Calculated properties

clean W(110) vs. amorphous SiO₂ with 4.1 OH/nm², initial uptake of (cyclopentadienyl)trimethoxohafnium after the inhibitor acetic acid (100 Pa; a layer with a one-molecule gap in each cell wherever it stays), at 10 Pa precursor | transition-state theory on r²SCAN+rVV10 (no better than guessing on published processes) (remark: this method missed its lab check on sticking probabilities; first steps on ideal surfaces, not a film's selectivity; one patch of a glass that a learned potential made; the slab has a lower form; this approach missed its lab check on selectivity; uptake on SiO2 may be too low; uptake on W(110) may be too low) | log10(R_W(110)/R_SiO₂) for uptake at 150 °C: -22.5 | log10(R_W(110)/R_SiO₂) for uptake at 250 °C: -18.7